reaction PhEt* → cyclo[C(CHCH3)CHCHCHCHCH]* + H* on Mo(111), PhEt: ethylbenzene; harmonic transition-state theory on RPBE//rev-vdW-DF2; log10 of the forward rate coefficient in s⁻¹ at 200 °C: 10.6; log10 of the forward rate coefficient in s⁻¹ at 300 °C: 11.0; log10 of the forward rate coefficient in s⁻¹ at 400 °C: 11.3; log10 of the reverse rate coefficient in s⁻¹ per surface site at 300 °C, for unit coverages of the reacting species: 6.6; log10 of the reaction probability per gas-surface collision at 300 °C: -6.1
amorphous HfO2 between W(110) electrodes with 6.2 more O per nm², mean line of the regular O atoms 3 to 5.5 Å from the metal in the amorphous HfO2 in a stack; LAK ΔSCF on r2SCAN geometries (remark: one small model of the interface; the stack has a lower, rebuilt form; the oxide's binding energies are probably too high); O 1s core-level binding energy referenced to E<sub>F</sub> and calibrated against one experimental peak: 531.17 eV
Si(100)-(2×1) with H-Si-Si-H surface dimers (one H per dimer atom), reaction Si-H* + AsH3 → Si-AsH2* + H2, surface cell area 1.18 nm²; HSE06-D3(BJ)//r2SCAN+rVV10 (remark: not checked against measurements); reaction energy before product desorption, relative to the separated reactants: -0.56 eV; overall reaction energy, separated reactants to separated products: -0.52 eV; by-product desorption energy: 0.04 eV
the reactant complex of the gas-phase protolysis SiH2Cl2 + (CH3)2NNH2 → SiHCl2NHN(CH3)2 + H2, singlet; PW6B95-D3(BJ)//ωB97X-D3(BJ) (remark: not checked against measurements); 298 K enthalpy referenced to the isolated reactants: -32.5 kJ/mol
free pair of neutral neon and nickel atoms, lowest state found, referenced to the free atoms; scalar-relativistic LDA (remark: not checked against measurements); interatomic potential at 0.15 Å: 9531.4 eV; interatomic potential at 0.2 Å: 5408.8 eV; interatomic potential at 0.25 Å: 3395.1 eV; interatomic potential at 0.3 Å: 2292.9 eV; interatomic potential at 0.35 Å: 1547.3 eV; interatomic potential at 0.4 Å: 1057.8 eV
amorphous In-Ga-Zn oxide (In:Ga:Zn = 4:2:3), In atom (bonded to 6 O at 2.12 to 2.25 Å), defect-free, quenched sample 1; r2SCAN (remark: such values missed their lab check, which had only other elements; a learned potential made the glass); ¹¹⁵In NMR quadrupolar coupling parameter C_Q: 160 MHz; asymmetry η<sub>Q</sub> of the quadrupole coupling tensor: 0.58
amorphous TiO<sub>2</sub> with 4.1 OH per 100 Å² of surface, tricarbonyl(2,3-dimethylbutadiene)ruthenium adsorbed, 1.46 nm² supercell, gas pressure 10 Pa; transition-state theory on optB88-vdW//r2SCAN+rVV10 (remark: not checked against measurements; one patch of a glass that a learned potential made); log10 of the equilibrium fractional coverage of the molecular (non-dissociated) precursor state at 250 °C, ignoring its reactions: -3.9
atomic N adsorbed on 4H-SiC(0001), with one OH on each top Si atom, coverage 1.02 per nm², reacted: NH (with H from the surface, on O); ωB97M-V//r2SCAN+rVV10 (remark: not checked against measurements; an idealized termination; other products may be lower); reactive adsorption energy relative to the gas-phase molecule (negative = exothermic): -1.30 eV